Task: estimate the RPBE result for substitutional Zr at the Ni site of the Σ5 (310)[001] symmetric tilt grain boundary in CsCl-type NiAl (one segregated atom for every 0.78 nm² of boundary) (remark: not checked against measurements).
Answer: Rice-Wang change in the work of separation per solute atom (negative if embrittling) (solute at its most stable site on either fracture surface) -0.31 eV